Calculated properties

With r²SCAN, we obtain for an O atom (neighbours In at 2.29 Å (which has 6 O), Zn at 2.29 Å (4 O), In at 2.29 Å (5 O), In at 2.32 Å (5 O), In at 2.34 Å (6 O); 2.82 Å from the defect) at an O vacancy (charge +1; the missing O was bonded to 2 In and 1 Ga; nearest metals In at 2.0 Å, Ga at 2.0 Å, In at 2.1 Å, Ga at 3.3 Å and Zn at 3.5 Å) in amorphous InGaZnO4 cooled from the melt at 3 K/ps (remark: a learned potential made the glass; it may ionize in a larger cell; this form is never the stable one in HSE06) a net s spin on the atom (in its PAW sphere) of 0.011 electrons and a net p spin on the atom (in its PAW sphere) of 0.079 electrons.